First-principles data

crystal & system & theory & remark & Hubbard U of the defect level, U_eff, with q = 0 as the middle charge state [eV] \\
\hline
H interstitial near the SiO$_2$/4H-SiC(11$\bar{2}$0) interface & 6.8 Å into the 4H-SiC from interface 1, bonded to 1 C + 1 Si at charge +1, bonded to 4 Si at charge -1 & DFT-HSE06 & one site in one model; its depth differs with its charge; this method missed its lab check & -1.16 \\
interstitial H near the interface of Al2O3 on Al0.25Ga0.75N(0001) & 2.4 Å into the Al0.25Ga0.75N from interface 2, the N face, (000-1), of Al0.25Ga0.75N against Al2O3, bonded to 1 N at charge +1, bonded to 2 Al + 1 Ga at charge -1 & HISS & one site in one model; the same calculation in HSE06 missed its lab check & -2.99 \\